Q: What does r2SCAN give for SrYAu₂Ge₂ [P3̄m1, #164]?
A: The volume-normalized absorption cross section of a small nanosphere in water (400–700 nm) is 26 μm²/μm³ and the volume-normalized absorption cross section of a small nanosphere in water (700–1350 nm) is 4.9 μm²/μm³.

Q: What does r2SCAN give for Mg₃Ir₅Si₂ [P4/mbm, #127]?
A: The volume-normalized absorption cross section of a small nanosphere in water (400–700 nm) is 20 μm²/μm³ and the volume-normalized absorption cross section of a small nanosphere in water (700–1350 nm) is 6.1 μm²/μm³.

Task: estimate the r2SCAN result for La₅Pd₅Au₂ [C2/m, #12].
Answer: volume-normalized absorption cross section of a small nanosphere in water (400–700 nm) 19 μm²/μm³ and volume-normalized absorption cross section of a small nanosphere in water (700–1350 nm) 7.3 μm²/μm³

Q: What does r2SCAN give for ScHfNi₄Ga₂ [P6̄m2, #187]?
A: The volume-normalized absorption cross section of a small nanosphere in water (400–700 nm) is 18 μm²/μm³ and the volume-normalized absorption cross section of a small nanosphere in water (700–1350 nm) is 5.9 μm²/μm³.

Q: What does r2SCAN give for PdPt₂Bi₂ [R3̄m, #166]?
A: The volume-normalized absorption cross section of a small nanosphere in water (400–700 nm) is 18 μm²/μm³ and the volume-normalized absorption cross section of a small nanosphere in water (700–1350 nm) is 3.7 μm²/μm³.

Task: estimate the r²SCAN+rVV10 result for SrAl [P63/mmc].
Answer: volume-normalized absorption cross section of a small nanosphere in water (400–700 nm) 31 μm²/μm³ and volume-normalized absorption cross section of a small nanosphere in water (700–1350 nm) 7.4 μm²/μm³

Q: What does r2SCAN give for Sr2Au6In [P-3m1]?
A: The volume-normalized absorption cross section of a small nanosphere in water (400–700 nm) is 26 μm²/μm³ and the volume-normalized absorption cross section of a small nanosphere in water (700–1350 nm) is 4.5 μm²/μm³.

Task: estimate the r2SCAN result for Sc₄RhGe₈ [Pmm2, #25].
Answer: volume-normalized absorption cross section of a small nanosphere in water (400–700 nm) 14 μm²/μm³ and volume-normalized absorption cross section of a small nanosphere in water (700–1350 nm) 5.5 μm²/μm³

Task: estimate the r2SCAN result for Ti₄CuZn₃ [P4/mmm, #123].
Answer: volume-normalized absorption cross section of a small nanosphere in water (400–700 nm) 16 μm²/μm³ and volume-normalized absorption cross section of a small nanosphere in water (700–1350 nm) 7.0 μm²/μm³

Q: What does r2SCAN give for Ba₂Ag₃Zn₄In [P4̄m2, #115]?
A: The volume-normalized absorption cross section of a small nanosphere in water (400–700 nm) is 25 μm²/μm³ and the volume-normalized absorption cross section of a small nanosphere in water (700–1350 nm) is 4.2 μm²/μm³.

Task: estimate the r2SCAN result for Ni₃PtGe₄ [Pm, #6].
Answer: volume-normalized absorption cross section of a small nanosphere in water (400–700 nm) 13 μm²/μm³ and volume-normalized absorption cross section of a small nanosphere in water (700–1350 nm) 5.3 μm²/μm³

Task: estimate the r2SCAN result for Hf2Cu2Sn [P4/mbm].
Answer: volume-normalized absorption cross section of a small nanosphere in water (400–700 nm) 15 μm²/μm³ and volume-normalized absorption cross section of a small nanosphere in water (700–1350 nm) 4.9 μm²/μm³